Computed values

| Formula | Space group | System | Theory | Remark | Heat of formation [eV per atom] | measured |
|---|---|---|---|---|---|---|
| scandium gallium aluminum oxide Sc2GaAlO6 | R-3 | - | GGA-PBEsol | - | -3.01 | - |
| LaCN2Cl | P21/m | - | PET-MAD-S 1.6 (machine-learned potential) | - | -1.51 | - |
| Hf3Zr3CoAlIn | P-6 | - | WC | doubtful: it includes the strain energy of another functional's geometry | -0.28 | - |
| nickel germanide NiGe4 | P4/nbm | - | GGA-PBEsol | - | -0.06 | - |
| Na2TiTeO6 | R-3 | - | N12 | doubtful: it includes the strain energy of another functional's geometry | -1.89 | - |
| Ru4Co4NiRh3 | Fmm2 | - | GGA-PBEsol | - | 0.11 | - |
| hafnium titanium molybdenum nitride Hf3Ti3Mo2N8 | P2/m | - | GGA-PBEsol | - | -1.54 | - |
| Pt5Ni4Cu intermetallic | P4/mmm | - | r2SCAN+rVV10 | - | -0.13 | - |
| Hf8Co4Cu3Rh intermetallic | I4/mmm | - | PET-OMat-S (machine-learned potential) | - | -0.34 | - |
| In4B4P2Sb3As3 | Fmm2 | - | PET-OMAD-S (machine-learned potential) | - | 0.19 | - |
| strontium thorium bromide SrThBr6 | Pmma | isolated sheet, 1 layer thick | PET-OMat-S+D3(BJ) (machine-learned potential) | - | -2.14 | - |
| Mg4Ag5Bi | P4/mmm | - | GGA-PBEsol | - | -0.17 | - |
| lanthanum zinc oxide La2ZnO4 | C2/m | - | DFT-LDA | doubtful: it includes the strain energy of another functional's geometry | -3.02 | - |
| CsRbHOCl | Cm | - | r2SCAN+D4 | - | -1.75 | - |
| molybdenum arsenide Mo2As3 | C2/m | - | r²SCAN | - | -0.31 | - |
| radium strontium fluoride RaSr2F6 | I4/mmm | - | GGA-PBEsol | - | -3.87 | - |
| Mg2NbIr intermetallic | F-43m | - | r²SCAN | - | -0.33 | - |
| MnFe6Pt2Ni intermetallic | P4mm | - | GGA-PBEsol | doubtful | -0.02 | - |
| Pb4Sb2O | I4mm | - | LAK | doubtful: it includes the strain energy of another functional's geometry | -0.30 | - |
| zirconium tungsten nitride Zr3WN6 | Cmc21 | - | r²SCAN | - | -1.46 | - |
| In4GaP3As2 | Imm2 | - | r²SCAN | - | -0.38 | - |
| yttrium germanide Y5Ge4 | C2/m | - | N12 | doubtful: it includes the strain energy of another functional's geometry | -0.85 | - |
| V4CrMo4 | C2/m | - | SevenNet-l3i5 (machine-learned potential) | - | -0.09 | - |
| LaYAl2 intermetallic | P4/mmm | - | r2SCAN+rVV10 | - | -0.43 | - |
| Cu2CdSiS3Se | Cm | - | r2SCAN+D3(BJ)-ATM | - | -0.63 | - |
| TiPtCoCu intermetallic | P21/m | - | r²SCAN | - | -0.39 | - |
| Sc6GeS5 | C2/m | - | r²SCAN | - | -1.97 | - |
| Zr8C5N3 | R-3m | - | PET-OMAD-S (machine-learned potential) | - | -1.39 | - |
| FeIr5 intermetallic | Cm | - | HSE | doubtful: it includes the strain energy of another functional's geometry | -0.05 | - |
| BiBr3 | R-3 | - | HSE06+D3(BJ) | - | -0.98 | BiBr3 (P21/c): formation enthalpy -276.1 kJ/mol (298 K) |
| lanthanum gold silicide LaAuSi | P-6m2 | - | r²SCAN | - | -0.94 | - |
| Zr3Ni intermetallic | Cmcm | - | HSE | doubtful: it includes the strain energy of another functional's geometry | -0.21 | - |